- ordered W0.5Mo0.5 (space group Fd-3m, #227), Si interstitial defect (Si_i): DFT (r2SCAN) (remark: sensitive to the k-mesh) Si–host binding energy for a single guest atom -6.19 eV
- Tb4Pt3Cu (space group Pm, #6): DFT (r2SCAN) crystal density 12.13 g/cm3, decomposition energy (negative if stable) -3 meV/atom, density of states at the Fermi energy 0.56 per eV per atom
- TaW (space group Fd-3m, #227): DFT (r2SCAN) crystal density 18.07 g/cm3, decomposition energy (negative if stable) 39 meV/atom, energy of cohesion 8.03 eV atom⁻¹, density of states at the Fermi energy 0.73 per eV per atom
- PuIrGe2 (space group Immm, #71): DFT (r2SCAN) highest magnetic moment on any atom 4.94 μ_B, spontaneous magnetization 0.00 T, absolute value of the spin polarization at EF 0.00 %, energy of the lowest non-ferromagnetic order relative to the ferromagnetic state -51 meV per magnetic atom
- MgZrN2 (space group I4_1/amd, #141): r2SCAN (on a learned potential's structures, which DFT didn't relax again where its forces were small, with any size correction from that potential's own relaxations) interstitial Cu migration barrier along the lowest-energy path 0.799 eV
- (100) Co2Be surface (space group I4/mmm, #139): DFT (r2SCAN) work function φ 4.29 eV
- Th3Pb (space group Pm-3m, #221): DFT (r2SCAN) surface energy of the most stable facet and termination 1.00 J/m2, work function Φ for the most stable facet and termination 3.53 eV
- Sc4ZrN5 (space group I4/m, #87): DFT (r2SCAN) ΔHf -2.17 eV atom⁻¹
- Zn4O(AsO4)2 (space group P2_1/c, #14): r2SCAN+rVV10 bulk modulus 100 GPa
- Pt7Au (space group Fm-3m, #225): DFT (r2SCAN) shear modulus G 53 GPa, Young modulus 150 GPa
- (331) YHf3Ir2 surface (space group Fd-3m, #227): DFT (r2SCAN) surface energy 1.63 J/m2
- Y2GaSe (space group P6_3/mmc, #194): r2SCAN+rVV10 V/N 25.0 Å3/atom